Calculated properties

HfMoNb2 (space group P4/mmm, No. 123) by r2SCAN → lattice constant a 3.250 Å, lattice constant c 6.943 Å
Au4CaPt2 (space group I4/mmm, No. 139) by PBEsol → density of states within about 0.4 eV of the Fermi level 0.431 states/eV per atom, shear modulus (Hill average) 43.18 GPa, Young's modulus (Hill average) 118.6 GPa, elastic constant C11 199.4 GPa, elastic constant C12 153.3 GPa, elastic constant C13 110.9 GPa
K4AgCl5 (space group I4), (100) surface, 9.5 Å film by N12-SX → ionization energy 5.84 eV
CdS (space group R3m), neutral H interstitial, 24-atom cell, S-rich by r2SCAN → formation energy 2.15 eV
Al2CuNi2 (space group R3m, No. 160) by PBEsol → density of states within about 0.4 eV of the Fermi level 0.557 states/eV per atom
AsCa6Cu6P3Sb2 (space group P-6, No. 174) by N12 (remark: doubtful: it includes the strain energy of another functional's geometry) → energy of mixing from Ca3Cu3As2Sb and Ca3Cu3P2Sb in the P-62m structure 0.758 meV/atom
C4Nb2TaTi (space group P4/mmm, No. 123) by r2SCAN → lattice constant a 4.443 Å, lattice constant c 4.443 Å
Ti3GaC (space group P4/mbm), (101) surface, 11.8 Å film by r2SCAN → mean distance to the nearest neighbour 2.174 Å, distance between the film's outermost nuclei 11.29 Å, shortest distance between two atoms 1.878 Å
Co4FeZr (space group F-43m, No. 216) by PBEsol+DMFT → largest lasting moment of a d shell in the paramagnet 2.631 μB, largest instantaneous moment of a d shell 2.816 μB
B3Ir (space group P-6m2, No. 187) by LAK → density of states within about 0.4 eV of the Fermi level 0.400 states/eV per atom
CeGeTi (001) (space group P4/nmm, No. 129), 15.5 Å film by PBEsol → work function 2.43 eV
VPd2Ag (space group Cmmm) by r2SCAN → volume 15.0 Å³/atom